DFT results

RPBE + defect scattering theory predicts that monoclinic CuAl [#12] (β = 125°) (remark: not checked against measurements; this defect holds the excess only below a site fraction of about 6e-03 at 400 °C) has a residual resistivity per at.% of excess Al (dilute limit, with Cu vacancy as the compensating defect, at the 4i Cu site whose nearest neighbor is Al at 2.49 Å) of 5.18 μΩ cm.